Calculated properties

Compound	Theory	VBO (film relative to the substrate) [eV]	CBO (film relative to the substrate) [eV]
F-43m AlP(100) on P42/mmc PtS(101)	r2SCAN+rVV10 with HSE06 band edges	-1.04	-0.34